Simulation summary

At the MEAM (force field) level, Fe2 Mn1 [Cmcm] (+2.4% biaxial strain in the (100) plane, other dimensions held) (remark: without LO-TO splitting) shows a highest zone-center phonon frequency of 217 cm⁻¹. At the HSE06 level, Cu1 Pb1 Ti2 [P4/mmm] (remark: without LO-TO splitting) shows a highest zone-center phonon frequency of 277 cm⁻¹. At the PBEsol level, Al1 In1 N4 Sc2 [C2/m] (-0.8% uniaxial strain along [100]) (remark: without LO-TO splitting) shows a highest zone-center phonon frequency of 652 cm⁻¹. According to PBEsol, Li1 Mg1 Na1 Te2 [P3m1] (remark: without LO-TO splitting) has a highest zone-center phonon frequency of 318 cm⁻¹. At the PET-OMat-S (machine-learned potential) level, Mo2IrNi [Pmm2] (remark: without LO-TO splitting) shows a highest zone-center phonon frequency of 221 cm⁻¹. At the r²SCAN level, cubic Laves phase TaCr2 (+2% uniaxial strain along [111], other dimensions held) (remark: without LO-TO splitting) shows a highest zone-center phonon frequency of 401 cm⁻¹. At the PBEsol level, SrSiO3 [Pm-3m] (at 15 GPa) (remark: without LO-TO splitting) shows a highest zone-center phonon frequency of 709 cm⁻¹. At the PBEsol level, La6 Lu1 O2 Sc1 [Fm-3m] (-1% biaxial strain in the (001) plane) (remark: without LO-TO splitting) shows a highest zone-center phonon frequency of 357 cm⁻¹.